Within RPBE, CoNiSi4 (P4/mmm, #123) is found to have an energy relative to the composition-weighted average of NiSi2 and CoSi2 in their Fm-3m forms of -34.49 meV atom⁻¹.